DFT results

HSE06 hybrid DFT run on Y4N2S2Se [C2/m] finished: calculated smallest direct gap = 2.357 eV
r2SCAN+D4 run on hexagonal InGaO3 [P63/mmc, hexagonal] finished: static permittivity = 12
TM run on ZnGa2SnN4 [I-4, tetragonal] finished: mean electron mass = 0.09 electron masses
r2SCAN meta-GGA run on Al6N5P [P31m], -1.2% biaxial strain in the (0001) plane finished: energy relative to the unstrained cell = 4.574 meV/atom, mean in-plane stress, positive in tension = -5.156 GPa
r2SCAN meta-GGA run on In8SnPb [C2/m, monoclinic], ε_biax = -2.4% in the (010) plane finished: volume = 27 Å³ per atom
DFT (PBEsol) run on Y2PdCuAl4 [Amm2] finished: elastic Debye temperature = 425.6 K
PET-OMAD-S (machine-learned potential) run on LiAgPtSn [F-43m, cubic] (remark: without LO-TO splitting) finished: top optical phonon = 326 cm⁻¹
r2SCAN-L run on ZrTiZnIn [P4mm, tetragonal] finished: density of states within about 0.2 eV of the Fermi level = 0.990 states/eV per atom, mean Fermi velocity = 2.358 10⁵ m/s
DFT (PBEsol) run on FrCs3Br4Cl4 [Amm2, orthorhombic] finished: mean electronic relative permittivity = 3.314, long-wavelength refractive index (mean over directions) = 1.820
r2SCAN meta-GGA run on calcium ferrite-type SrIn2O4, +1.2% axial strain in the [001] direction finished: lowest optical phonon at the zone centre (negative if imaginary) = 70.54 cm⁻¹, mean electronic relative permittivity = 4.190, long-wavelength refractive index (mean over directions) = 2.047
r2SCAN50 run on RbKNa2MgZn3P4 [Cm, monoclinic] (remark: doubtful: it includes the strain energy of another functional's geometry) finished: energy of mixing from K2Na2MgZn3P4 and Rb2Na2MgZn3P4 in the Fmm2 structure = 3.151 meV/atom
HSEsol run on Ca2MgTe3 [Cc] finished: calculated smallest direct gap = 3.485 eV
rev-vdW-DF2 run on NaLi2N [I-4m2, tetragonal] (remark: doubtful: the gap is so narrow that the bands may be crossed or inverted) finished: calculated band gap = 0.1 eV
r2SCAN meta-GGA run on D022 HfAl3 finished: volume = 17 Å³ per atom
PET-OMat-S (machine-learned potential) run on In3GaSeS3 [Pm, monoclinic], ε_biax = -1% in the (001) plane finished: energy relative to the unstrained cell = 0.555 meV/atom, mean in-plane stress, positive in tension = -0.345 GPa
r2SCAN meta-GGA run on Be2MgCdSe4 [I-4, tetragonal] (remark: without LO-TO splitting) finished: top optical phonon = 494 cm⁻¹